Simulation summary

When Al diffusion along the Σ17 (530)[001] symmetric tilt grain boundary in bcc Mo is calculated with r2SCAN (remark: this method missed its lab check; may depend on the cell's width), the Al interstitial(cy) migration barrier along [3-50] is 1.85 eV.
When Al diffusion along the coincidence interface of Cu(111) with two sheets of graphene (12:13 surface unit cell match, twist angle 16.1°, graphene strain -1.5% and -1.5%) is calculated with RPBE+D4 (remark: the same calculation in r2SCAN missed its lab check; an idealized interface; its electronic state is unsure; its dispersion energy is unsure), the Al interstitial(cy) migration barrier along [-101] is 0.96 eV and the Al interstitial(cy) migration barrier along [1-21] is 0.96 eV.